At the DFT-PBE level, VGeO$_4$ (010) [Cmmm, orthorhombic] (t$_{film}$ = 6.4 Å) shows a mean distance to the nearest neighbour of 1.833 Å, a distance between the film's outermost nuclei of 5.823 Å and a shortest distance between two atoms of 1.785 Å.